First-principles data

Crystal; Symmetry; Method; Result
triclinic C13H10BrF3N2O2; P-1; r²SCAN+rVV10; calculated band-gap energy 2.81 eV
CsCuInBr6; P1; r²SCAN+rVV10; "distance between the nearest copper and bromine atoms 2.44 Å; distance between the nearest indium and bromine atoms 2.57 Å; distance between the nearest cesium and bromine atoms 3.60 Å"
hexagonal ErAgSn; P-62m; r2SCAN meta-GGA; worst-axis resistivity scaling figure of merit ρ0 × λ 107 ×10⁻¹⁶ Ω m²
orthorhombic Zr3RhPd2; Cmmm; r2SCAN meta-GGA; "L* value 76; redness (a*) 3; b* value 15; C*ab 15"
trigonal KPdScCl6; P312; r²SCAN+rVV10; "E_above_hull 45 meV atom⁻¹; E_coh per atom 3.78 eV/atom; crystal density 2.73 g cm⁻³"
tetragonal Li2(BF4)F; I41/amd; r²SCAN shifted to the HSE06 gap; "static index of refraction (electronic only) 1.35; electronic part of the relative permittivity (εel) 1.81; real part of the complex refractive index at 589 nm 1.35; birefringence Δn at long wavelengths 0.009; birefringence at 589 nm 0.009; Abbe number (νd) 150"
Pd9SnBi2; P4/mmm; r2SCAN meta-GGA; incompressibility 147 GPa
monoclinic NbWMo3; C2/m; r2SCAN meta-GGA; "spectral width of the indefinite-permittivity range 0.00 eV; absorptive part ε2 of the interband dielectric function averaged from 800 to 2500 nm 31"
orthorhombic VMo2Si; Ama2; r2SCAN meta-GGA; enthalpy of formation -0.46 eV/atom
tetragonal TaFe2B2; I4/mmm; r2SCAN meta-GGA; "Ta 5d PDOS at EF (states/eV/Ta atom) 0.53; Fe 3d PDOS at EF (states/eV/Fe atom) 0.66; B 2p PDOS at EF (states/eV/B atom) 0.13"
monoclinic NaTlMnCl5; C2/c; r²SCAN+U+rVV10; "EFG tensor eigenvalue Vzz for Na -1.55 ×10²¹ V/m²; asymmetry parameter of the electric field gradient at Na 0.59; magnitude of e²qQ/h at the Na site 3.90 MHz; Na NQR frequency ν_NQR (highest line) 2.06 MHz; EFG tensor eigenvalue Vzz for Tl -14.9 ×10²¹ V/m²; asymmetry parameter of the electric field gradient at Tl 0.31"
orthorhombic Sr4Pd3Zn; Pmm2; r2SCAN meta-GGA; "bare intraband plasma frequency ħω_p 3.17 eV; unscreened plasma energy (minimum over polarisation directions) 2.46 eV; lowest plasmon frequency 6.56 eV; LSPR quality factor −ε′/ε″ (λ = 633 nm) 0.34; solar absorptivity of the opaque material 46 %; T_lum (film thickness 10 nm) 41 %"
orthorhombic PdPt3Ga; Cmcm; r2SCAN meta-GGA; "400–700 nm absorption cross section per volume of a sphere in water in the small-particle limit 14 μm²/μm³; 700–1350 nm absorption cross section per volume of a sphere in water in the small-particle limit 3.5 μm²/μm³"
orthorhombic Sr2ScGeSe5; Cmc21; r²SCAN+rVV10; "stiffness matrix element C44 21.4 GPa; stiffness matrix element C55 31.3 GPa; stiffness matrix element C66 29.1 GPa"
Ca2TaWO6; P21/m; r²SCAN+U; atomic volume 12.3 Å³/atom
trigonal HfAl4C4; P-3m1; r2SCAN meta-GGA; "wavelength of the dip in R(λ) 460 nm; R at the reflectance dip 20 %"
orthorhombic Mn3Co; Cmcm; r2SCAN meta-GGA; "400–700 nm absorption cross section per volume of a sphere in water in the small-particle limit 9.8 μm²/μm³; 700–1350 nm absorption cross section per volume of a sphere in water in the small-particle limit 4.0 μm²/μm³"
tetragonal Y2ScZrO; P4/mmm; r2SCAN meta-GGA; "average Bader volume per Y atom 19.7 Å³; average Bader volume per Sc atom 16.7 Å³; average Bader volume per Zr atom 39.4 Å³; average Bader volume per O atom 13.3 Å³"
tetragonal Rh3Ge; I4/mcm; r2SCAN meta-GGA; atomic volume 13.9 Å³/atom
TiVAl6; P4/mmm; r2SCAN meta-GGA; "plasma frequency ωp 2.56 eV; root-mean-square Fermi velocity 3.36 ×10⁵ m/s; ρ·λ 27.8 ×10⁻¹⁶ Ω m²; ħω_p,min 2.20 eV; ωp,max 2.72 eV; ρ × λ (best axis) 25.6 ×10⁻¹⁶ Ω m²"
monoclinic ordered MgHf0.5Zr0.5; P21/m; r2SCAN meta-GGA; "interband part of Im ε(ω) at a photon energy of 3 eV 12; interband part of Im ε(ω) at a photon energy of 5 eV 4.9"
Cs2RbSr2Cl7; I4/mmm; HSE06 hybrid DFT; calculated band-gap energy 6.18 eV
tetragonal Ba4Fe3O10; I4/mmm; r²SCAN+U; atomic volume 13.5 Å³/atom
rhombohedral Li2MgSnCl6; R3; r²SCAN shifted to the HSE06 gap; "direct optical absorption onset E_onset at 1 μm⁻¹ 4.50 eV; calculated E_onset − Eg 0.03 eV; direct optical absorption onset E_onset at 10 μm⁻¹ 4.77 eV; linear absorption coefficient (direct transitions, 589 nm) 0.00 per μm; maximum theoretical PV efficiency for a 0.5-micrometer-thick absorber (direct absorption only) 0.0 %"